[HISS] In4P3As (Pm, No. 6): calculated widest gap near the Fermi level = 1.456 eV, calculated gap between filled and empty levels = 1.456 eV